r²SCAN+rVV10//rev-vdW-DF2 run on the reaction Ru(acac)2* + H* → Ru(acac)* + Hacac* on Ru(0001), Hacac: acetylacetone (enol), acac: acetylacetonate (remark: the same calculation in rev-vdW-DF2 missed its lab check; the saddle is only one stage's, and another may be higher; DFT didn't follow the whole path) finished: activation barrier from the separately adsorbed reactants = 2.18 eV
r²SCAN+rVV10//rev-vdW-DF2 run on reaction of adsorbed N(CH3)2 with adsorbed HCOOH to form adsorbed HN(CH3)2 and HCOO on Mo(321) (remark: the same calculation in rev-vdW-DF2 missed its lab check) finished: activation barrier from the separately adsorbed reactants = 0.99 eV
RPBE//rev-vdW-DF2 run on surface reaction RhCl(PF3)2(ads) + H(ads) → Rh(PF3)2(ads) + HCl(ads) on Rh(111) (remark: probably too high; only an estimate, as no saddle converged) finished: activation barrier from the separately adsorbed reactants = 1.03 eV